antiparallel bilayer of BN sliding from Ab Ba to Ab Cb stacking, site letters run upward through the stack, cations lowercase and anions uppercase; rev-vdW-DF2 (remark: not checked against measurements); peak interlayer shear stress (out of Ab Ba stacking) 291 MPa
a bilayer of WSSe (S-W-Se from the bottom) on WSSe (Se-W-S from the bottom) sliding from AbA BcB to AbA CaC stacking, under a vertical pressure of 4 GPa, sites lettered from the bottom, anions in capitals; r²SCAN+rVV10 (remark: not checked against measurements); maximum lateral force per unit area during interlayer sliding 1094 MPa; 2D elastic stiffness constant C<sub>11</sub> of the monolayer 145.4 N/m; 2D elastic stiffness constant C<sub>12</sub> of the monolayer 30.0 N/m
bilayer of α-In2Se3-type In2S3 (fourfold side down) sliding from AbBcA BcCaB to AbBcA CaAbC stacking, site letters run upward through the stack, cations lowercase and anions uppercase; optB86b-vdW (remark: not checked against measurements; rough, as the gap is nearly or fully closed; a layer's own planes slip at some shifts, so it may keep its form only by symmetry); peak interlayer shear stress (out of AbBcA BcCaB stacking) 400 MPa
parallel bilayer of WSi<sub>2</sub>N<sub>4</sub> sliding from AbBcBbA BcCaCcB to AbBcBbA CaAbAaC stacking, biaxially strained by +2%, stacking written from the bottom layer up, anion sites capitalized; r²SCAN+rVV10 (remark: not checked against measurements); maximum lateral force per unit area during interlayer sliding 578 MPa; 2D elastic stiffness constant C<sub>11</sub> of the monolayer 527.5 N/m; 2D elastic stiffness constant C<sub>12</sub> of the monolayer 128.5 N/m